## rhombohedral Li7SbO6 [R3, no. 146]
PET-OMAD-S (machine-learned potential) results
shear modulus (Hill average): 60.26 GPa
Young's modulus (Hill average): 148.3 GPa
elastic constant C11: 166.1 GPa
elastic constant C12: 50.55 GPa
elastic constant C13: 56.61 GPa
elastic constant C33: 165.1 GPa

## trigonal HfTiRuN3 [P3m1, no. 156]
PET-OMAD-S (machine-learned potential) results
shear modulus (Hill average): 153.7 GPa
Young's modulus (Hill average): 385.1 GPa
elastic constant C11: 499.6 GPa
elastic constant C12: 162.0 GPa
elastic constant C13: 163.4 GPa
elastic constant C33: 378.9 GPa